Simulation summary

| Compound | Space group | System | Functional | Remark | Result |
|---|---|---|---|---|---|
| initially clean Au(100) after adsorption of 0.7 S atoms per nm² | - | surface unit cell of 1.34 nm² | rev-vdW-DF2//r2SCAN+rVV10 | r2SCAN+rVV10 missed its lab check on level shifts | work function 5.36 eV; change in work function from the unmodified surface 0.05 eV |
| CuAl2 | I4/mcm | free-standing 0.75 nm thick (101) film, 12 atomic layers, both faces Al-terminated and cut 0.34 Å above the next Cu layer, with 4.3 Cl atoms/nm² adsorbed in an ordered layer on the top face | DFT (r2SCAN) | this method missed its lab check on elements' work functions | work function (mean of the top and bottom faces) 4.65 eV |
| initially clean Mo(100) after adsorption of 5.1 Br atoms per nm² | - | surface unit cell of 0.79 nm² | RPBE//r2SCAN+rVV10 | r2SCAN+rVV10 missed its lab check on level shifts; r2SCAN+rVV10's magnetism here may be an artefact | work function 4.37 eV; change in work function from the unmodified surface 0.46 eV |
| initially bare NiSi(010) surface (Pnma, shortest axis b) at an adsorbed N coverage of 3.5 nm⁻² | - | surface unit cell of 1.13 nm² | r2SCAN+rVV10 | a rebuilt layer, which a real surface needn't reach; the starting surface has a lower form | work function 4.81 eV; change in work function from the unmodified surface 0.03 eV |
| Si₂V | P6₂22, No. 180 | isolated 0.74 nm thick (10-11) slab, 16 atomic planes thick, silicon outermost on each side, initially 0.60 Å from the silicon plane beneath | RPBE on rescaled r2SCAN geometries | this method missed its lab check on elements' work functions | work function 4.89 eV |
| initially clean Al(100) after adsorption of 6.3 S atoms per nm² | - | surface unit cell of 1.27 nm² | rev-vdW-DF2//r2SCAN+rVV10 | a rebuilt layer, which a real surface needn't reach; r2SCAN+rVV10 missed its lab check on level shifts | work function 4.93 eV; change in work function from the unmodified surface 0.49 eV |
| an adlayer of Al(CH3) on Al/Cu-terminated η2-CuAl(001) (axes b < c < a) | - | 1.23 nm² cell | rev-vdW-DF2 | the surface itself rearranges; at best metastable in rev-vdW-DF2 | work function (11.4 per nm²) 4.30 eV; mean Bader charge per adsorbate (11.4 per nm²) 0.35 e |
| initially bare TiN(100), after adsorbing 5.6 S per nm² | - | 0.71 nm² cell | RPBE//r2SCAN+rVV10 | a rebuilt layer, which a real surface needn't reach | work function 5.72 eV; change in work function from the unmodified surface 3.09 eV |
| NbAs | I41md | free-standing 1.13 nm thick (112) film, 10 atomic layers, unlike faces with the top one Nb-terminated, with 3.2 F atoms/nm² adsorbed in an ordered layer on the top face | DFT (r2SCAN) | this method missed its lab check on elements' work functions; magnetic here, unlike the bulk, perhaps spuriously | work function (mean of the top and bottom faces) 4.46 eV |
| Ta2Si | I4/mcm | free-standing 1.6 nm thick (110) film, 15 atomic layers, both faces Ta-terminated and cut 0.75 Å above the next Si layer | RPBE on rescaled r2SCAN geometries | this method missed its lab check on elements' work functions | work function 3.89 eV |
| HfSi₂ | Cmcm, No. 63 | freestanding [001]-oriented nanowire, 1.3 nm in diameter,, 30-atom Hf₁₀Si₂₀ repeat unit | RPBE on rescaled r2SCAN geometries | this method missed its lab check on elements' work functions | work function 3.69 eV |
| CO adlayer on the Si/Ti-terminated Ti₅Si₃(0001) surface | - | 1.44 nm² surface supercell | rev-vdW-DF2 | - | work function (2.8 per nm²) 5.01 eV; work function (4.2 per nm²) 5.26 eV |